First-principles data

We ran an index that was given by hand on silicon diselenide (SiSe₂) [I-42d, #122] (gap: HSE06, wavelength: 193, period: 100, width: 30, height: 150) (remark: with an index that was given by hand) and found that its wire-grid transmittance at 193 nm is 28 %, its film's refractive index n at 193 nm is 2.22 and its film's extinction coefficient k at 193 nm is 1.17.